First-principles data

| crystal | symmetry | functional | valence band effective density of states N<sub>v</sub> at room temperature [cm⁻³] | E(VB) − E(VB−1) in the spin channel of the valence-band maximum [eV] | separation of the valence-band edges of the two spin channels [eV] |
|---|---|---|---|---|---|
| Na<sub>2</sub>Ni(SO<sub>4</sub>)<sub>2</sub>·4H<sub>2</sub>O | #14 | r²SCAN+U | 7.2e+20 | 0.00 | 0.07 |